{"compound": "V_O with 2 added H near the a-HfO2/a-InGaZn4O7 interface", "system": "0.6 Å into the amorphous InGaZn4O7 from interface 1", "method": "HISS", "remark": "one site in one model; one charge is only metastable; the same calculation in HSE06 missed its lab check", "trap energy E_T − E_V for the +2/+1 transition, with respect to the a-InGaZn4O7 valence band [eV]": 5.50}
{"compound": "oxygen vacancy near the a-Al2O3/a-InGaZn4O7 interface", "system": "0.2 Å into the amorphous InGaZn4O7 from interface 2", "method": "HISS", "remark": "one site in one model; a metastable level in HSE06; the glass itself may hold the carrier; a lower structure may be missing; the same calculation in HSE06 missed its lab check", "trap energy E_T − E_V for the +2/+1 transition, with respect to the a-InGaZn4O7 valence band [eV]": 3.37}